Simulation summary

We ran HSE06 on r2SCAN geometries on a Ga atom (bonded to 4 O; to 5 O without the defect; 2.12 Å from the defect) at an O vacancy with one H 3.9 Å away (charge +1; as H on metal; the missing O was bonded to 3 Ga; the metals nearest to the vacant site are Ga at 1.8 Å, Ga at 2.1 Å, Ga at 2.4 Å, Ga at 2.9 Å and Ga at 3.2 Å) in amorphous GaZnO_x (Ga/Zn = 5/1) (remark: such values missed their lab check; a learned potential made the glass) and found that its quadrupole coupling C_Q of ⁷¹Ga is 29.9 MHz.
When a Ga atom (with a share of the trapped electrons; neighbours O at 1.92, 1.93, 2.11 and 2.11 Å; nearest metal Ga at 2.48 Å; 2.54 Å from the defect) at an O vacancy holding one H (charge -1; as H on metal; the missing O was bonded to 1 In and 3 Ga; nearest metals Ga at 1.8 Å, Ga at 2.0 Å, In at 2.5 Å, Ga at 2.5 Å and Ga at 3.1 Å) in In-Ga-Zn oxide (amorphous, 1:4:1 metal atomic ratio) is calculated with HSE06 on r2SCAN geometries (remark: such values missed their lab check; a learned potential made the glass; metals trap two of the electrons, and in HSE06 such forms are almost never as stable as charge +1), the quadrupole coupling C_Q of ⁷¹Ga is -29.5 MHz and the field-gradient asymmetry η is 0.19.